perovskite GdGaO3 by r²SCAN (on a learned potential's structures, which DFT didn't relax again where its forces were small, with any size correction from that potential's own relaxations) (remark: here with no correction for the supercell's size) → oxygen vacancy migration energy for three-dimensional diffusion 0.54 eV
Sc2AlTe [Cmcm] by r²SCAN → bulk modulus B_0 68 GPa
NaIrBi [P4/nmm] by r²SCAN → volume per atom 22.8 Å³ per atom
Cd8Zn3PtTe12 [P1] by HSE → calculated E_gap 0.69 eV
Ho2Pd2In [P4/mbm], (210) surface by r²SCAN → electron work function 4.01 eV
K2Cu2Te5 [Cmcm], (010)-oriented surface by r²SCAN → surface energy σ 0.25 J/m2
Mg5Zn6 [Cmmm] by r²SCAN → shear modulus μ 37 GPa, modulus of elasticity 93 GPa
La2Ni2In [Pbam], (110)-oriented surface, treated as non-magnetic by r²SCAN → surface energy σ 0.95 J/m2
Ca2CoGe2O7 [P-421m], (101) surface by r²SCAN → surface energy σ 0.86 J/m2
LaCoSi [P4/nmm] by r²SCAN+rVV10 → formation energy -0.65 eV atom⁻¹
Cd2ZnS3 [Cmc21], (010)-oriented surface by r²SCAN+rVV10 → surface energy σ 0.56 J/m2
Li2CuCo2O6 [C2/m], (001)-oriented surface by r²SCAN → surface energy σ 0.69 J/m2
VFe2B4 [Immm] by GGA-PBEsol → ρ 6.35 g/cc, decomposition energy (negative if stable) -3 meV/atom, N(E_F) 0.56 per eV per atom
Mg8Hg7GeSi16As32 [I-4] by r²SCANh → formation energy -0.23 eV atom⁻¹
MgZn2S3 [Cmc21] by r²SCAN+U, scaled to measurement → photoluminescence (PL) emission energy of divalent manganese from r2SCAN with a Hubbard U correction 2.29 eV
NdFe2Ge2 [I4/mmm] by r²SCAN → ρ 7.59 g/cc, decomposition energy (negative if stable) 6 meV/atom, N(E_F) 0.42 per eV per atom